First-principles data

crystal; system; functional; remark; result
Si(110) with adsorbed H covering the rest of the surface; band of the Ge-H stretch of GeH bonded to Ge and two Si (one mode per cell) at the reacting site after the step SiH4(g) → SiH3* + H* (at two bonded surface atoms (bare Ge and bare Ge)), 1.3 nm² surface cell; rev-vdW-DF2; the product may have lower forms; harmonic wavenumber 1967 cm-1
host O atom near the interface of a-Al₂O₃ on a-InGaZn₄O₇; 3.0 Å into the amorphous Al2O3 from interface 2, total charge +1, reaction: O-H → H on another O, sought towards the channel's middle; r2SCAN; "one path at one site in one model; not checked against measurements"; "forward barrier 0.14 eV; reverse barrier 0.94 eV; reaction energy (final less initial state) -0.80 eV"